First-principles data

DFT-PBE run on ordered Si2.25Ge0.75N4 [#1], ε_biax = -1.5% in the (100) plane finished: lowest optical phonon at the zone centre (negative if imaginary) = 149.4 cm⁻¹, mean electronic relative permittivity = 4.481, long-wavelength refractive index (mean over directions) = 2.117